Calculated properties

| formula | space group | system | theory | remark | log10 of the phosphorus solubility (atoms per host atom) at 100 °C | log10 of the phosphorus solubility (atoms per host atom) at 400 °C | log10 of the phosphorus solubility (atoms per host atom) at 800 °C |
|---|---|---|---|---|---|---|---|
| TiAl | P4/mmm | interstitial P, under 1 bar each of PH3 and H2, if no compound forms | r2SCAN+rVV10 on rescaled r2SCAN geometries | not checked against measurements; run without spin, though r2SCAN would give the crystal moments | -9.8 | -5.4 | -3.2 |